Calculated properties

According to harmonic transition-state theory on rev-vdW-DF2, H2O* → OH* + H* on Mo(110) precovered with 5.3 Cl/nm² (simulation cell of 1.12 nm² in the surface plane) (remark: this method missed its lab check on clean surfaces' barriers; any barrier to entering the layer is left out) has a log10 of the reaction probability per collision from the gas (300 °C, if the layer doesn't block it) of -3.5.